DFT results

* Zr₂MnCu in P4/mmm, No. 123: PET-OMat-S (machine-learned potential) C44 29.26 GPa, Hill-averaged Poisson ratio 0.371, polycrystalline longitudinal sound velocity 4.840 km/s, v_t (polycrystal) 2.192 km/s, Debye temperature from elastic constants 287.0 K